the aqueous conversion of [RuF2(OH)2(H2O)2]⁻ (octahedral, doublet) to [RuF2(OH)2]⁻ (square planar, quartet) (balanced by liquid water) was studied in PBE0-D3(BJ)/SMD//B3LYP-D4 with no outer waters (remark: not checked against measurements), where its standard Gibbs free energy change at 25 °C equals -29.6 kJ/mol. the aqueous conversion of [Cu(C3H3NS)(H2O)3]⁺ (tetrahedral, singlet, ligand bound by 1 ring N) to [Cu(C3H3NS)(H2O)2]⁺ (T-shaped, singlet, ligand bound by 1 ring N) (balanced by liquid water; ligand, in any protonation state: thiazole) was studied in ωB97M-V/SMD//B3LYP-D4 with 12 explicit outer waters and a learned potential's vibrations (remark: not checked against measurements; unsure by about 10 kJ/mol), where its standard Gibbs free energy change at 25 °C equals 1.0 kJ/mol.